Ba3NiO4 (No. 167), +2.4% strain applied along the [11-20] axis / rigid-ion Morse (force field) / mean atomic volume 19.1 A^3/atom
Hf4RhAu (No. 123) / PBEsol / mean atomic volume 19.0 A^3/atom
PtCuAl6 (No. 123) / PET-MAD-S 1.6 (machine-learned potential) / mean atomic volume 14.5 A^3/atom
CsKS (No. 216) / MS2 / mean atomic volume 39.9 A^3/atom